Computed values

With r2SCAN, we obtain for Cl on O's site in amorphous InGaZnO4 of low density (5.24 g/cm³) (remark: a learned potential made the glass; not checked against measurements; some of its traps are shallow in r2SCAN, and may ionise in a larger cell) a standard deviation of the (+1/-1) charge transition level over sites of 0.19 eV.

Calculations on an In atom (neighbours O at 2.06, 2.11, 2.24, 2.26 and 2.44 Å; H at 1.86 Å; nearest metal Zn at 3.13 Å; 1.86 Å from the defect) at an O vacancy holding two H (charge +2; as one H on metal and a hydroxyl; the missing O was bonded to 2 In and 2 Zn; nearest metals In at 1.9 Å, Zn at 2.1 Å, Zn at 2.2 Å, In at 2.6 Å and Zn at 3.7 Å) in amorphous multicomponent oxide with In, Ga and Zn cations in a mole ratio of 5:1:3 with r2SCAN (remark: not checked against measurements; a learned potential made the glass; without the cell's charged background, about 0.2 eV higher per unit of positive charge; with the core hole its sign may differ) yield an initial-state In 1s core-level shift (CLS) from the mean In binding energy in the defect-free film of 0.34 eV and a defect-induced initial-state shift in the In 1s binding energy of the same atom of 0.67 eV.

With r2SCAN-D4//ωB97X-D3(BJ), we obtain for gas-phase CH₃CH₂I activation by Pt(PF₃)₃ through oxidative addition to yield Pt(C₂H₅)I(PF₃)₃ (remark: the same calculation in ωB97M-V missed its lab check on activation energies; backside and radical paths weren't searched) an enthalpic barrier at 298 K from infinitely separated reactants along the singlet reaction path of 85.9 kJ mol⁻¹.

With PBE0-D3(BJ) on r2SCAN+rVV10 geometries, we obtain for the reaction Ti-O + CH3OH → Ti-OCH3 + H-O of one molecule with one Ti-O bond in amorphous phase of TiO₂ (one bond selected for low ETS, r = 1.84 Å, CN(attacked Ti) = 6 O, CN(leaving O) = 2 Ti, θ(Ti–O–Ti) = 101°) (remark: a learned potential made the glass) a theoretical band gap at Γ of the host cell before the molecule is added of 4.97 eV, a theoretical supercell band gap at Γ with the unreacted molecule nearby of 4.95 eV, a theoretical Γ-point band gap of the cell at the transition state of 4.99 eV and a theoretical cell bandgap at the Γ point after the reaction of 5.00 eV.

Calculations on Pb on Sb's site in BiSbTe3 (P2/m) (an ordered alloy) with r2SCAN+rVV10 with HSE06 band edges + a hydrogenic model with r2SCAN's band mass (remark: an unsure finite-size correction; spin-orbit coupling matters here, and is left out; this method missed its lab check) yield a (0/−1) thermodynamic transition level above the valence band edge of 0.00 eV and a (0/−1) thermodynamic transition level below the conduction band edge of 0.60 eV.

Calculations on a surface Zr atom (bonded to 6 O, and to O of the adsorbate; 1.2 Å below the adsorbate-free surface's top heavy atom) beside intact adsorbed benzaldehyde on hydroxylated monoclinic ZrO2(-111), with 4.5 bridging OH per nm² (coverage 0.75 per nm²) with PBEsol ΔSCF on r2SCAN+rVV10 geometries (remark: its lab check passed, but had no case like this; its calibration, in a metal, may not carry over; a bond of the surface opens; less sure for a transition metal in a compound) yield a Zr 3d5/2 core-level binding energy (CLBE, from the surface's pre-adsorption vacuum level, aligned to one measured peak) of 185.95 eV.

Calculations on an N atom (bonded to 2 C and Hf, and to Ta of the surface; N-C 1.47 Å, N-Hf 2.29 Å, N-surface Ta 2.30 Å; one of 2 alike) of intact adsorbed Hf(NMe2)4 on distorted form of the adsorbate-free c-TaN(100) surface (0.65 nm⁻² coverage) with r2SCAN ΔSCF on r2SCAN+rVV10 geometries (remark: its lab check passed, but had no case like this; the thin slab distorts; the surface is metastable, as it has a lower form; the slab is probably too thin, so it may be 0.4 eV off) yield an initial-state N 1s chemical shift referenced to the substrate signal of -0.48 eV.

Calculations on the reaction Sb(CH3)3(g) → Sb(CH3)2* + CH3* (dissociative adsorption) at the two atoms of one dimer (bare Si and bare Si) on otherwise H-passivated Si(001)-(2 × 1) surface (computational cell spanning 2.36 nm^2) with HSE06-D3(BJ)//r2SCAN+rVV10 with a ωB97M-V cluster correction (remark: r2SCAN+rVV10 missed its lab check on barriers) yield an activation energy from the adsorbed state of 1.50 eV, a transition-state energy relative to the separated reactants of -0.10 eV and a reverse barrier height of 3.06 eV.

With HSE06, we obtain for a pair made of a Si substitutional on Hf and a Ti substitutional on Hf in monoclinic HfO₂ (charge +1, spin 1/2, about C1 symmetry, nucleus: O with 1 Si at 1.77 Å and 2 Hf at 2.35 to 2.50 Å, with the most spin) (remark: a lower, rearranged state exists) a spin-up minus spin-down p occupation in the atom's PAW sphere of 0.411 electrons.

With HISS, we obtain for B on Si's site next to C on Si's site in beta-Si3N4 (P63/m) (net spin 0 μB at charge -1 and 1 μB at charge -2) (remark: the pair isn't bound at some charges; from an extrapolated curve; such values missed their lab check) a relaxation energy in charge state -2, from the equilibrium geometry of charge state -1 of 2.81 eV and a Huang-Rhys parameter for charge state -2, from the relaxed geometry of charge state -1 of 59.

Calculations on a pair made of a substitutional C atom and a substitutional N atom in diamond-cubic Ge (at the measured lattice, charge 0, spin 1/2, about C3v symmetry, nucleus: Ge with 4 Ge at 2.44 to 2.45 Å, 6.4 Å from the atom with the most spin, mean of 3 alike) with HSE06 (remark: the isotropic part lacks core polarization) yield a ⁷³Ge Fermi contact hyperfine interaction of -1.98 MHz and an anisotropic ⁷³Ge hyperfine coupling constant b (A∥ = a + 2b) of -0.48 MHz.

Calculations on the reaction Ga* + 3 F* + NMe3(g) → Ga vacancy + GaF3(NMe3)(g) at a top Ga atom (originally bonded to 5 F) on GaF3(01-12) at its fivefold site (2.01 nm² cell) with ωB97M-V//r2SCAN+rVV10 (remark: not checked against measurements) yield an overall energy of reaction per atom etched of 2.58 eV.

With r2SCAN, we obtain for CuI (F4̄3m, cubic) (sheared along [11̄0] on (111), cell otherwise free to relax) an interatomic distance of the most elongated Cu-I neighbor pair at 17.5% applied shear strain of 2.625 Å, an interatomic distance of the most elongated Cu-I neighbor pair at 21% applied shear strain of 2.636 Å, an interatomic distance of the most elongated Cu-I neighbor pair at 24.5% applied shear strain of 2.648 Å, an interatomic distance of the most elongated Cu-I neighbor pair at 28% applied shear strain of 2.661 Å, an interatomic distance of the most elongated Cu-I neighbor pair at 31.5% applied shear strain of 2.679 Å and an interatomic distance of the most elongated Cu-I neighbor pair at 35% applied shear strain of 2.701 Å.

Calculations on the reaction Mo((CH3)3CN)2(N(CH3)2)2* → Mo((CH3)3CN)2(CH3NCH2)(N(CH3)2)* + H* on Mo(321) precovered with 3.0 N(CH3)2 per nm² (periodic surface cell of 1.67 square nanometres) with optB88-vdW//rev-vdW-DF2 (remark: the same calculation in rev-vdW-DF2 missed its lab check on clean surfaces' barriers; the program warned about an electronic state; an adsorbed state may be short-lived; further bonds break past the saddle) yield a forward barrier Ea,fwd, referenced to the adsorbed reactant of 1.47 eV.

Calculations on the etch step (*O)SiCl3 + HCl(g) → *OH + SiCl4(g) (HCl breaking the last Si-O back bond; once the site has reacted with 2 HCl) on α-cristobalite SiO2(101) with 4.9 single silanols per nm² (1.63 nm² cell) with HSE06-D3(BJ)//r2SCAN+rVV10 with a ωB97M-V cluster correction (remark: not checked against measurements) yield a binding energy of the reactant to the surface (negative if bound) of -0.49 eV, an overall reaction energy (isolated reactants to isolated products) of 0.59 eV, a reaction energy from separated reactants to adsorbed products of 0.13 eV and a desorption energy E_des of the volatile product of 0.45 eV.

Calculations on zinc blende Al0.67Sc0.33N with Hf on 4.17% of the cation sites and C on 4.17% of the anion sites (stress-free, one quasi-random Al30Sc16Hf2C2N46 cell) with HSE06 on r2SCAN+rVV10 geometries (remark: not checked against measurements) yield a relative energy (wurtzite phase = 0) of 130.9 meV per formula unit.

With rev-vdW-DF2, we obtain for an ordered monolayer of the carboxylic acid C13H26O2 (R-COOH → RCOO* + ½ H2, R = dodecyl) on unfunctionalized TiC(100) (grafting density 3.57 molecules/nm², 1 per simulation cell) a number of gauche defects in the chains of 0 per cell, an average number of bonds formed with the substrate of 2 per molecule and an average adsorbate–substrate bond length d(O–Ti) of 2.06 Å.

With HSE06 on r2SCAN geometries, we obtain for Mg-doped InSb (F-43m, 4.5×10²⁰ cm⁻³, 3.12% of In sites substituted) (non-SOC calculation, ordered array of charge-neutral dopants, undoped r2SCAN+rVV10 cell parameters) (remark: not checked against measurements) an EV − EF of 0.199 eV and a depth of the Fermi level below the CBM of 0.563 eV.

With HISS + one-dimensional multiphonon theory with HSE06 coupling, we obtain for a pair made of an As substitutional on Si and a P substitutional on C in 4H-SiC (P6₃mc, hexagonal) (hexagonal (h) C site and quasicubic (k) Si site, spin moment 0 μB (q = +2) and 1 μB (q = +1), metastable at q = +2) (remark: the same atoms are lower as another defect; one charge is never the lowest (negative U); the pair isn't bound at some charges; from an extrapolated curve; near or past the s-wave limit, so it only shows fast capture; such values missed their lab check badly, and real capture can be far faster) an electron capture cross section by direct multiphonon emission at 300 K for the defect in charge state +2 of 4.7e-13 cm².

With r2SCAN with HSE06 band edges, we obtain for the C interstitial in rhombohedral LaAlO₃ (best-case growth conditions for incorporation, μ_C = 0 eV with the elemental standard state as zero) (remark: a lower state may be missing; not checked against measurements) an E_form (EF at midgap) of 6.85 eV.

Calculations on an O atom (bonded to 3 Al at 1.80 to 1.85 Å; 4.0 Å from the defect's centre; 2.8 Å into the amorphous Al2O3 from the interface) at an O vacancy (charge +2; 0.5 Å into the amorphous Al2O3 from the interface) in a stack of amorphous ZrO2 on amorphous Al2O3 with PBEsol ΔSCF on HSE06 geometries (remark: atoms' shifts narrowly missed their lab check; one small model of the interface; includes a wider rearrangement of the stack; includes this model's interface dipole; not converged with the cell's size) yield an O 1s binding energy shift relative to the average inside the defect-free amorphous ZrO₂ of 1.17 eV and an initial-state part of ΔEB(O 1s) w.r.t. the mean EB of interior sites in amorphous ZrO₂ with the defect absent of 0.02 eV.

With RPBE ΔSCF on r2SCAN+rVV10 geometries, we obtain for a C atom (bonded to 3 H and C; 5.1 Å above the adsorbate-free surface's top heavy atom; one of 3 alike) of intact adsorbed Mo(NtBu)2(NMe2)2 on (2×2)-O/Ru(0001) (0.25 ML, hcp hollow) (0.57 nm⁻² coverage) (remark: not checked against measurements; the hole is probably overscreened in this small cell; a charge-transfer final state, so the main line may lie higher) a core-level C 1s binding-energy shift (relative to C bonded to 3 H and C in gaseous Mo(NtBu)2(NMe2)2, after adding the adsorbate-free surface's work function) of 0.57 eV.

Calculations on gaseous ICl2 (name: iodine dichloride) with G0W0@ωB97X-D3(BJ)//ωB97X-D3(BJ) (remark: not checked against measurements) yield an electron binding energy of occupied level 1, numbered downward from the highest with degenerate levels taken together of 10.3 eV, an electron binding energy of occupied level 2, numbered downward from the highest with degenerate levels taken together of 10.3 eV, an electron binding energy of occupied level 3, numbered downward from the highest with degenerate levels taken together of 10.5 eV, an electron binding energy of occupied level 4, numbered downward from the highest with degenerate levels taken together of 11.6 eV, an electron binding energy of occupied level 5, numbered downward from the highest with degenerate levels taken together of 12.1 eV and an electron binding energy of occupied level 6, numbered downward from the highest with degenerate levels taken together of 12.3 eV.

With G0W0@ωB97X-D3(BJ)//ωB97X-D3(BJ), we obtain for gaseous TaCl5(py) (name: pentachloro(pyridine)tantalum) (remark: not checked against measurements) an electron binding energy of occupied level 1, numbered downward from the highest with degenerate levels taken together of 10.5 eV, an electron binding energy of occupied level 2, numbered downward from the highest with degenerate levels taken together of 10.5 eV, an electron binding energy of occupied level 3, numbered downward from the highest with degenerate levels taken together of 11.1 eV, an electron binding energy of occupied level 4, numbered downward from the highest with degenerate levels taken together of 11.3 eV, an electron binding energy of occupied level 5, numbered downward from the highest with degenerate levels taken together of 11.4 eV and an electron binding energy of occupied level 6, numbered downward from the highest with degenerate levels taken together of 11.6 eV.